First-principles data

Q: What does DFT (r2SCAN) give for the Vac_W× defect in hexagonal WP in P-6m2, hexagonal (supercell of 36 atoms, under phosphorus-rich conditions)?
A: The formation energy is 0.08 eV.